| Formula | Symmetry | Theory | Result |
|---|---|---|---|
| lanthanum gallium bismuth antimonide (LaGaBiSb) | No. 20 | r2SCAN+rVV10 | formation energy -0.77 eV/atom |
| Li2In2Sn | P-3m1 | r2SCAN+rVV10, from the Fermi surface | mean plasma frequency 6.60 eV |